Simulation summary

titanium silicon carbide in P6$_{3}$/mmc, Y replacing Si | r²SCAN (remark: not checked against measurements) | defect formation energy of dissolved Y, chemical potentials fixed by bulk Y and bulk Si 2.12 eV
NbAl3 in I4/mmm, Ni on Nb's site, rich limits set by the pure elements or spontaneous vacancies, ignoring other compounds | PBEsol on r2SCAN geometries (remark: not checked against measurements) | Ni impurity formation energy in the Nb-rich limit, referenced to bulk Ni 1.34 eV | Ni impurity formation energy in the Al-rich limit, referenced to bulk Ni -0.36 eV
iridium monosilicide in Pnma, Rh replacing Ir | optB86b-vdW on r2SCAN geometries (remark: not checked against measurements) | defect formation energy of dissolved Rh, chemical potentials fixed by bulk Rh and bulk Ir -0.32 eV
Ni interstitial in a-Hf$_{2}$Si$_{2}$O$_{5}$N$_{2}$, charge -1, Fermi level at mid-gap, mean over cells' lowest sites | PBEsol on r2SCAN geometries (remark: not checked against measurements; a learned potential made the glass) | solution energy referenced to bulk Ni 2.33 eV | E$_{sol}$ (ref. free Ni atom) -3.12 eV